Q: What does DFT (LDA) give for NaTmO2 (No. 141)?
A: The maximum atom-resolved spin moment is 1.770 μ_B.

Task: estimate the DFT (LDA) result for MnGa (No. 221) (on the lattice of MnNi).
Answer: maximum atom-resolved spin moment 0.000 μ_B